Calculated properties

Task: estimate the MACE-MPA-0 (machine-learned potential) result for ZrPdPb [F-43m] (at the lattice parameters of TiPdPb).
Answer: longitudinal wave velocity of the polycrystalline aggregate 4.396 km/s, polycrystalline transverse sound velocity 1.944 km/s and θD from elastic constants 236.4 K

Q: What does GFN1-xTB (tight binding) give for palladium?
A: The longitudinal wave velocity of the polycrystalline aggregate is 3.793 km/s, the polycrystalline transverse sound velocity is 0.871 km/s and the θD from elastic constants is 118.0 K.
As measured, Pd (Fm-3m) has a longitudinal speed of sound of 4.68 km/s, a transverse speed of sound of 1.958 km/s (298 K, quasi-isotropic) and a Debye temperature of 275 K (fcc, 298 K, calorimetric).

Q: What does rev-vdW-DF2 give for BSe [P63/mmc]?
A: The longitudinal wave velocity of the polycrystalline aggregate is 6.179 km/s, the polycrystalline transverse sound velocity is 3.853 km/s and the θD from elastic constants is 531.5 K.

Q: What does DFT-PBEsol give for SrAu4Sn [F-43m]?
A: The longitudinal wave velocity of the polycrystalline aggregate is 3.228 km/s, the polycrystalline transverse sound velocity is 1.423 km/s and the θD from elastic constants is 173.9 K.

Task: estimate the PET-OMat-S (machine-learned potential) result for Pb2FeSbO6 [Fm-3m] (remark: not the ground state).
Answer: longitudinal wave velocity of the polycrystalline aggregate 5.343 km/s, polycrystalline transverse sound velocity 2.916 km/s and θD from elastic constants 410.1 K

Task: estimate the DFT-PBEsol result for FeAlSn [I4mm] (on the lattice of FeAlGe).
Answer: longitudinal wave velocity of the polycrystalline aggregate 6.477 km/s, polycrystalline transverse sound velocity 3.147 km/s and θD from elastic constants 449.2 K

Task: estimate the DFT-PBEsol result for Ca2SnSe4 [Cmmm].
Answer: longitudinal wave velocity of the polycrystalline aggregate 3.924 km/s, polycrystalline transverse sound velocity 2.287 km/s and θD from elastic constants 248.7 K

Q: What does MACE-MPA-0 (machine-learned potential) give for TiMo2 [Fd-3m]?
A: The longitudinal wave velocity of the polycrystalline aggregate is 6.176 km/s, the polycrystalline transverse sound velocity is 3.012 km/s and the θD from elastic constants is 394.2 K.

Task: estimate the DFT-PBEsol result for TiPtPb [F-43m] (at the lattice parameters of HfPtPb).
Answer: longitudinal wave velocity of the polycrystalline aggregate 3.641 km/s, polycrystalline transverse sound velocity 1.877 km/s and θD from elastic constants 224.2 K

Task: estimate the DFT-PBEsol result for Mn3FeCo4 [I4/mmm] (remark: doubtful).
Answer: longitudinal wave velocity of the polycrystalline aggregate 6.851 km/s, polycrystalline transverse sound velocity 4.136 km/s and θD from elastic constants 623.1 K

Task: estimate the MACE-MPA-0 (machine-learned potential) result for Y6In2O [Fm-3m].
Answer: longitudinal wave velocity of the polycrystalline aggregate 4.258 km/s, polycrystalline transverse sound velocity 2.398 km/s and θD from elastic constants 268.5 K

Task: estimate the DFT-PBEsol result for GdZnSi [P-6m2].
Answer: longitudinal wave velocity of the polycrystalline aggregate 5.065 km/s, polycrystalline transverse sound velocity 3.124 km/s and θD from elastic constants 381.9 K

Q: What does PET-OMat-S (machine-learned potential) give for VReFe4 [F-43m]?
A: The longitudinal wave velocity of the polycrystalline aggregate is 5.460 km/s, the polycrystalline transverse sound velocity is 2.926 km/s and the θD from elastic constants is 427.4 K.

Task: estimate the DFT-r2SCAN result for cadmium ferrite [Imma].
Answer: longitudinal wave velocity of the polycrystalline aggregate 6.594 km/s, polycrystalline transverse sound velocity 3.228 km/s and θD from elastic constants 476.9 K

Q: What does PET-OMat-S (machine-learned potential) give for KVBr6 [F-43m]?
A: The longitudinal wave velocity of the polycrystalline aggregate is 1.694 km/s, the polycrystalline transverse sound velocity is 0.786 km/s and the θD from elastic constants is 79.89 K.

Task: estimate the DFT (LDA) result for ZrFe2Ge [Fm-3m].
Answer: longitudinal wave velocity of the polycrystalline aggregate 6.424 km/s, polycrystalline transverse sound velocity 3.485 km/s and θD from elastic constants 496.1 K

Task: estimate the BEEF-vdW result for Co7Au [Fm-3m] (remark: doubtful: the cell is unstable against strain in DFT).
Answer: longitudinal wave velocity of the polycrystalline aggregate 5.109 km/s, polycrystalline transverse sound velocity 2.668 km/s and θD from elastic constants 387.8 K

Task: estimate the PET-OMat-S (machine-learned potential) result for ErPdAs [F-43m].
Answer: longitudinal wave velocity of the polycrystalline aggregate 4.064 km/s, polycrystalline transverse sound velocity 2.079 km/s and θD from elastic constants 250.6 K

Task: estimate the SG4 result for Ir7Sn [Fm-3m].
Answer: longitudinal wave velocity of the polycrystalline aggregate 5.412 km/s, polycrystalline transverse sound velocity 3.085 km/s and θD from elastic constants 417.6 K

Task: estimate the GFN1-xTB (tight binding) result for B6NP5 [Pmm2].
Answer: longitudinal wave velocity of the polycrystalline aggregate 10.50 km/s, polycrystalline transverse sound velocity 6.047 km/s and θD from elastic constants 902.1 K

Task: estimate the MACE-MPA-0 (machine-learned potential) result for ordered Zn0.25Mg0.75S [P-43m].
Answer: longitudinal wave velocity of the polycrystalline aggregate 3.650 km/s, polycrystalline transverse sound velocity 2.127 km/s and θD from elastic constants 239.4 K

Task: estimate the DFT-PBEsol result for manganese selenide [P63/mmc] (remark: not the ground state).
Answer: longitudinal wave velocity of the polycrystalline aggregate 3.662 km/s, polycrystalline transverse sound velocity 2.223 km/s and θD from elastic constants 282.7 K
As measured, MnSe (cubic, Fm-3m) has a Debye temperature of 360 K.

Task: estimate the PET-MAD-S 1.6 (machine-learned potential) result for Pd7Cd [Fm-3m].
Answer: longitudinal wave velocity of the polycrystalline aggregate 4.335 km/s, polycrystalline transverse sound velocity 1.953 km/s and θD from elastic constants 264.0 K

Q: What does PET-OMat-S (machine-learned potential) give for MgTaCo2 [Fm-3m]?
A: The longitudinal wave velocity of the polycrystalline aggregate is 5.244 km/s, the polycrystalline transverse sound velocity is 2.830 km/s and the θD from elastic constants is 393.5 K.